- hexagonal carborundum (space group P6₃mc, #186), In substituting for Si at an a-type threading edge dislocation (TED), 4H polytype, b = 1/3⟨11-20⟩, line direction [0001], slip plane (11̄00), lowest-energy core found, defect spacing 10.1 Å along the line: DFT-r2SCAN shortest interatomic distance to In at the core in charge state -1 2.18 Å, Löwdin atomic charge of In at the dislocation core (defect charge state -1) 0.56 e, distance of the lowest-energy site from the dislocation core centre, charge state -1 0.8 Å, excess Voronoi volume, in the undecorated dislocation core, of the lowest-energy site for defect charge -1 36.3 %